DFT-PBEsol run on hexagonal CuIn₂SnO₆ (P6̄m2), at 20 GPa finished: DOS within ~0.2 eV of E_F = 0.260 states/eV per atom, spin polarization near E_F = 63.24 %, maximum site-projected spin moment = 0.480 Bohr magnetons
DFT-PBE run on orthorhombic copper(I) selenide (Cu₂Se) (Cmcm) finished: DOS within ~0.2 eV of E_F = 0.048 states/eV per atom